Calculated properties

Task: estimate the RPBE on r²SCAN geometries result for vanadium on a silver site at a coherent twin boundary (CTB) on (111) in silver (Ag) (space group No. 225) (remark: not checked against measurements).
Answer: segregation energy (on the site nearest the fault plane, negative if bound) 0.013 eV and segregation energy (on the lowest site near the fault, negative if bound) 0.006 eV

Task: estimate the r2SCAN result for Mo-site Pd at the energy barrier top for 1/2[1-11] shear on (110) in molybdenum (Mo) (space group No. 229) (remark: not checked against measurements).
Answer: segregation energy (on the site nearest the fault plane, negative if bound) -0.933 eV and change in the fault energy per 1% of sites (estimated for a dilute random solution) -50.6 mJ/m²

Q: What does r2SCAN give for B-site Zn at the (111) ISF in boron nitride (BN) (space group No. 216) (charge state -1) (remark: not checked against measurements)?
A: The segregation energy (on the site nearest the fault plane, negative if bound, from the side of the polar fault on which the guest's energy is lower) is -0.279 eV.

Task: estimate the RPBE on r²SCAN geometries result for Cu-site Re at the energy barrier top for 1/6[11-2] shear on (111) in copper (Cu) (space group No. 225) (remark: not checked against measurements).
Answer: segregation energy (on the site nearest the fault plane, negative if bound) 0.048 eV and segregation energy (on the lowest site near the fault, negative if bound) -0.007 eV

Q: What does PBEsol on r²SCAN geometries give for interstitially incorporated helium at the (10-10)-plane IDB* between inversion domains in indium nitride (InN) (space group No. 186) (charge state 0) (remark: not checked against measurements)?
A: The segregation energy (on the lowest site in the fault, negative if bound) is -0.246 eV.

Task: estimate the PBEsol on rescaled r²SCAN geometries (VASP) result for substitutional Ge on the C site at the (3,1) single Shockley stacking fault on the (0001) plane in silicon carbide (SiC) (space group No. 186) (4H polytype, Zhdanov stacking sequence running towards the silicon face, in the 0 charge state) (remark: not checked against measurements).
Answer: segregation energy (on the site nearest the fault plane, negative if bound, from the bulk's cubic site) 0.011 eV and segregation energy (on the lowest site near the fault, negative if bound, from the bulk's cubic site) -0.008 eV

Q: What does PBEsol on r²SCAN geometries give for Ru on Ni's site at the antiphase boundary on (112) in NiAl (space group Pm-3m) (with a shift of 1/2[11-1]) (remark: not checked against measurements)?
A: The segregation energy (on the site nearest the fault plane, negative if bound) is 0.080 eV and the segregation energy (on the lowest site near the fault, negative if bound) is -0.075 eV.

Q: What does RPBE on r²SCAN geometries give for W-site Ti at the energy barrier top for 1/2[11-1] shear on (112) in tungsten (W) (space group No. 229) (remark: not checked against measurements)?
A: The segregation energy (on the site nearest the fault plane, negative if bound) is 0.087 eV.

Q: What does PBEsol on rescaled r²SCAN geometries (VASP) give for O interstitial at the (111) intrinsic stacking fault in ruthenium (Ru) (space group No. 225) (remark: not checked against measurements)?
A: The segregation energy (on the lowest site in the fault, negative if bound) is 0.492 eV and the segregation energy (on the lowest site near the fault, negative if bound) is 0.232 eV.

Task: estimate the rev-vdW-DF2 result for Al in place of one Co atom 0.9 Å below the Co/Si-terminated CoSi(100) surface (Al relaxes off the site) (remark: this method missed its lab check on pure metals).
Answer: segregation energy (from the like site 4.3 Å deep, negative if this site is favored) -0.99 eV

Q: What does r²SCAN (VASP) give for La on Al's site at the intrinsic stacking fault on (111) in Al (space group Fm-3m) (remark: not checked against measurements)?
A: The segregation energy (on the site nearest the fault plane, negative if bound) is -0.482 eV.

Q: What does RPBE on r²SCAN geometries give for Li_Hf at the (0001) I2 stacking fault in hafnium (Hf) (space group No. 194) (remark: not checked against measurements)?
A: The segregation energy (on the site nearest the fault plane, negative if bound) is -0.084 eV.